rhenium tungsten sulfide ReW2S6 [Cm] by r²SCAN+D3(BJ) → mean distance from the Re site to its 6 nearest neighbours 2.389 Å